Calculated properties

Crystal	System	Theory	Remark	Result
a-SiO2 (1.4 free OH nm⁻²)	etch step (*O)2SiF2 + Cl2(g) → (*O)SiClF2 + *OCl (Cl2 breaking the Si-O back bond; once the site has reacted with 1 HF), at the silicon atom that originally has 1.58 and 1.58 Å Si-F bonds and 1.59 and 1.61 Å Si-O bonds, losing the 1.61 Å bond, 1.45 nm² per cell	HSE06-D3(BJ)//r²SCAN+rVV10	one patch of a glass that a learned potential made; one site of one small amorphous model; other bonds change too; the surface is metastable, as it has a lower form	calculated HOMO–LUMO gap of the thin slab at the transition state, including surface states 4.46 eV; calculated E_gap (thin slab, incl. surface states, products adsorbed) 5.49 eV
(100) silicon with a 2×1 dimer reconstruction and every dimer atom singly I-terminated	etch step (*Si)2(*SiI)SiI + H2O(g) → (*Si)2SiI(OH) + *SiHI (H2O breaking the Si-Si dimer bond), simulation cell of 1.18 nm²	r²SCAN+rVV10	includes the strain of a crowded layer; its k-points omit Γ, so the gap may be too wide	calculated electronic gap of the starting thin slab model, counting surface states 1.40 eV; calculated HOMO–LUMO gap of the thin slab at the transition state, including surface states 1.42 eV; calculated E_gap (thin slab, incl. surface states, products adsorbed) 1.43 eV
β-Si3N4(0001) surface with 6.0 Cl atoms and 6.0 NH groups per nm²	etch step (*N)SiCl3 + HF(g) → *NH + SiCl3F(g) (HF breaking the last Si-N back bond; once the site has reacted with 2 HCl), simulation cell of 1.50 nm²	r²SCAN+rVV10	includes the strain of a crowded layer; one edge is a state of the slab's back	calculated electronic gap of the starting thin slab model, counting surface states 4.62 eV; calculated HOMO–LUMO gap of the thin slab at the transition state, including surface states 4.40 eV; calculated E_LUMO − E_HOMO of the reacted thin slab (surface states counted, any gas product removed) 4.63 eV
bare a-InGaZnO4	reaction SiH(NMe2)3 → SiH(NMe2)2* + NMe2* (dissociative adsorption), in-plane supercell area of 1.16 nm²	r²SCAN+rVV10	one patch of a glass that a learned potential made	calculated E_gap (thin slab, incl. surface states, before reaction) 1.92 eV; calculated HOMO–LUMO gap of the thin slab at the TS (including surface states) 0.93 eV; calculated energy gap of the thin slab including surface states with the products bound to the surface 0.62 eV